1. gas-phase reaction cyclo[CH(CH3)CH2CH2CH2CH2CH2] → cyclo[CH2CH2CH2CH2CH2CH] + CH3: a collision-limit estimate on CCSD(T)//PBE0-D3(BJ) with Lindemann falloff (remark: not checked against measurements) log10 of the upper-bound rate coefficient in s⁻¹ (300 °C, 100 Pa N2 buffer gas) -14.4
2. an adlayer of CH3 on Ir(111), 1.03 nm² cell: rev-vdW-DF2 (remark: the surface itself rearranges; a forced packing, past saturation) work function at a coverage of 12.6 per nm² 4.28 eV, average QTAIM (Bader) charge per adsorbate at 12.6 nm⁻² -0.15 e
3. pristine β-Si3N4(10-10), etch step CHF3(g) → CHF2 (on 1 N) + F (on 1 Si), with the surface's N-Si parted (CHF3 breaking its C-F bond), lateral cell size: 1.32 nm²: r²SCAN+rVV10 (remark: not checked against measurements; no saddle was found; the barrier from the intact adsorbed state is unknown) activation energy Ea referenced to the path's starting point 0.00 eV
4. gas-phase electron-impact dissociative ionization e + Ni(CO)3(OH2) → Ni(CO)3⁺ + H2O + 2e: PBE0-D3(BJ)//ωB97X-D3(BJ) (remark: not checked against measurements; the double hybrid and the other functionals disagree) minimum energy thermochemically required for the reaction at 0 K 8.04 eV